First-principles data

Compound & Case & Method & Remark & Coverage-averaged reaction energy, 0 → this coverage [eV] \\
\hline
fluorinated monoclinic HfO2(001), with 7.6 bridging F per nm², after replacing 2.8 O per nm² by 2 F each & reaction O(surface) + F2(g) → 2 F(surface) + 1/2 O2(g), 1.05 nm² cell & RPBE//r²SCAN+rVV10 & not checked against measurements; a rebuilt layer, which a real surface needn't reach; the starting surface has a lower form & -4.33 \\